First-principles data

amorphous InGaZnO4 generated with a cooling rate of 270 K/ps, O atom (bonded to 1 In, 1 Ga and 2 Zn; 3.37 Å from the defect) at an O vacancy holding one H (charge -1; as H on metal; the missing O was bonded to 1 In, 1 Ga and 2 Zn; nearest metals Zn at 1.7 Å, Zn at 1.8 Å, Ga at 1.8 Å, In at 2.6 Å and Zn at 3.3 Å); HSE06 on r²SCAN geometries (remark: such values missed their lab check; a learned potential made the glass; it may ionize in a larger cell; metals trap two of the electrons, and in HSE06 such forms are almost never as stable as charge +1); C_Q(¹⁷O) 3.55 MHz